Calculated properties

| crystal | symmetry | method | remark | bulk modulus [GPa] |
|---|---|---|---|---|
| LaYO$_{4}$ | Cm, No. 8 | PBEsol | - | 142 |
| Ga$_{4}$TaNb$_{3}$O$_{16}$ | C2, No. 5 | MACE-MPA-0 (machine-learned potential) | - | 178 |
| ZnCd$_{2}$Hg$_{4}$STe$_{6}$ | Cm, No. 8 | PET-MAD-S 1.6 (machine-learned potential) | - | 42 |
| CuGeNO | Pmc2$_{1}$, No. 26 | SevenNet-l3i5 (machine-learned potential) | - | 52 |
| MnNi$_{2}$ | I4$_{1}$/amd, No. 141 | MEAM (force field) | - | 170 |
| Ba2SrCaSeS3 | Pm | PET-MAD-S 1.6 (machine-learned potential) | - | 49 |
| Ni$_{5}$Cu$_{4}$ | I4/mmm, No. 139 | EAM (force field) | - | 148 |
| LaZnRhGe$_{2}$ | I-4m2, No. 119 | PBEsol | - | 113 |
| VPt$_{2}$S$_{4}$Te$_{2}$ | C2/m, No. 12 | rVV10 | - | 44 |
| Zr2TaGe2 | P4/mbm | r2SCAN | - | 156 |
| Ca$_{2}$Rh$_{6}$B | Fm-3m, No. 225 | PBEsol | - | 172 |
| Sc4Y4As4BiSb3 | R3m | PET-OMat-S (machine-learned potential) | - | 67 |
| Np$_{4}$SO$_{3}$ | Pm-3m, No. 221 | PBEsol | - | 162 |
| Sc$_{5}$Sb$_{4}$S | Immm, No. 71 | MACE-MPA-0 (machine-learned potential) | - | 66 |
| CsKLi2Cd2O4 | Cm | PBEsol | - | 49 |
| La$_{6}$InPbGe | P-6, No. 174 | PET-OMAD-S (machine-learned potential) | - | 41 |
| Ag4Sn | I4/m | PBEsol | - | 105 |
| ordered TaW$_{4.5}$Mo$_{0.5}$ | P-3m1, No. 164 | PET-MAD-S 1.6 (machine-learned potential) | - | 215 |
| Sr$_{6}$Te$_{4}$SSe | C2/m, No. 12 | MACE-MPA-0 (machine-learned potential) | - | 35 |
| Cs$_{2}$AuAs | Cmcm, No. 63 | PBEsol | - | 18 |
| WTiO4 | P21 | PBEsol | - | 252 |
| H6SeSBr2 | R3m | r2SCAN+D3(BJ) | doubtful: it relaxed to a cell whose proportions differ from the given one's by over 8% | 18 |
| LiAuP2 | C2/m | PBEsol | - | 46 |
| Nb5W4Mo | P4/mmm | PET-OMAD-S (machine-learned potential) | - | 214 |
| RuCo$_{4}$Ni | Amm2, No. 38 | PBEsol | - | 252 |
| PbAtI | Cm | LDA | - | 17 |
| YGaSe2 | R-3m | PBEsol | - | 43 |
| Ca$_{2}$ZnO$_{3}$ | Immm, No. 71 | LDA+U | - | 145 |
| CuCdHgAlSe$_{4}$ | I-4, No. 82 | PBEsol | - | 61 |
| RhGa$_{4}$Al | I4/mcm, No. 140 | MACE-MPA-0 (machine-learned potential) | - | 87 |
| FePt$_{2}$Ni$_{2}$ | R3m, No. 160 | EAM (force field) | - | 184 |
| Co$_{2}$Pt$_{3}$Ni | P-3m1, No. 164 | PET-OMat-S (machine-learned potential) | - | 204 |